With a fit to the RPA's screening (on r2SCAN's bands), we obtain for Zn5Te4Se in P3m1 an inverse range of the screening of 1.18 Å⁻¹.
Calculations on C6F4O2 in #14 with a fit to the RPA's screening (on r2SCAN's bands) yield an inverse range of the screening of 1.32 Å⁻¹.
Calculations on GeSe4Zn2 in #121 with a fit to the RPA's screening (on r2SCAN's bands) yield an inverse range of the screening of 1.20 Å⁻¹.
Calculations on Cl3In in #63 with a fit to the RPA's screening (on r2SCAN's bands) yield an inverse range of the screening of 1.19 Å⁻¹.